First-principles data

Compound  System  Functional  Remark  Energy of the uncleaved crystal above the bulk monoclinic phase (space group P21/c) [meV per cation]
a free-standing (001) film of 6 cation layers cut from tetragonal (P42/nmc) ZrO2  indexed on a 3.6 × 3.6 × 5.2 Å cell, with 1 × (O replaced by 2 F) on each face per 26 Å² cell  PBEsol on r²SCAN+rVV10 geometries  not checked against measurements  78.7
a free-standing (001) film of 6 cation layers cut from tetragonal (P42/nmc) HfO2  indexed on a 3.6 × 3.6 × 5.2 Å cell, with 1 HCl taken up on each face per 25 Å² cell  HSE06 on r²SCAN+rVV10 geometries  not checked against measurements  154.7
freestanding (001)-oriented Hf0.5Zr0.5O2 thin film 6 cation layers thick, cut from the ferroelectric orthorhombic Pca2_1 phase  polar axis c, Hf and Zr in alternate planes, with 1 × (O added as a peroxide) on each face per 26 Å² cell, faces named by its polarization as cut  r²SCAN on r²SCAN+rVV10 geometries  not checked against measurements  55.3